When Sc<sub>4</sub>RuPd<sub>3</sub>(110) (P4/mmm, no. 123) (t<sub>film</sub> = 4.5 Å) is calculated with HISS, the theoretical bandgap is 0.0 eV.
We ran HSE06 on WMoAl<sub>2</sub> (P4mm, no. 99) and found that its theoretical bandgap is 0.0 eV.
When Ra<sub>4</sub>Mg<sub>4</sub>SbP<sub>3</sub>H<sub>4</sub> (P3m1, no. 156) is calculated with r2SCAN, the theoretical bandgap is 2.2 eV.
When Nb<sub>4</sub>V<sub>2</sub>C<sub>3</sub> (P31m, no. 157) is calculated with HISS, the theoretical bandgap is 0.0 eV.
When Ir<sub>3</sub>Co(100) (Imm2, no. 44) (t<sub>film</sub> = 4.0 Å) is calculated with HSE06, the theoretical bandgap is 0.0 eV.
When MoSn<sub>2</sub>O<sub>6</sub> (P4<sub>2</sub>/mnm, no. 136) is calculated with PBEsol, the theoretical bandgap is 0.0 eV.
When SrAuBi (P-6m2, no. 187) is calculated with HSE06, the theoretical bandgap is 0.0 eV.
We ran LDA on Cr3Si-type Mo<sub>3</sub>Pt and found that its theoretical bandgap is 0.0 eV. When Mo3Pt (Pm-3n) is measured, the band gap is 0 eV (A15, a metal, no gap).
When ScPdGa(11-20) (P-6m2, no. 187) (t<sub>film</sub> = 13.1 Å) is calculated with HSE06, the theoretical bandgap is 0.0 eV.
When a 2D form of ScSiTe<sub>3</sub> (P-31m, no. 162) (2 monolayers) is calculated with HSE06+D3, the theoretical bandgap is 1.3 eV.
When a 2D form of PbMnBr<sub>4</sub> (P2/m, no. 10) (2 monolayers) is calculated with HISS, the theoretical bandgap is 4.1 eV.
We ran r2SCAN on a (100) slab of Ni<sub>2</sub>InSn<sub>2</sub> (approximately 9 Å in thickness, {100}-oriented with respect to the parent tetragonal axes) and found that its theoretical bandgap is 0.0 eV.
When InAl<sub>3</sub>P<sub>2</sub>Sb<sub>2</sub>(11-20) (P3m1, no. 156) (t<sub>film</sub> = 6.3 Å) is calculated with HISS+SOC, the theoretical bandgap is 1.4 eV.
When TiCoPt<sub>2</sub>Al<sub>2</sub> (Pm, no. 6) is calculated with HSE06, the theoretical bandgap is 0.0 eV.
We ran rev-vdW-DF2 on TaSn<sub>2</sub>S<sub>3</sub>Se<sub>3</sub> (Cm, no. 8) and found that its theoretical bandgap is 0.0 eV.
When a (11-20) slab of CuO<sub>2</sub>Br (thickness ≈ 9 Å, indices referred to the ordered cell, Ag substituted for the outermost Cu) is calculated with HSE06, the theoretical bandgap is 0.0 eV.